First-principles data

At the r²SCAN+rVV10 level, Pb₅GeO₈ (space group P1̄) shows an E_f of -1.38 eV atom⁻¹.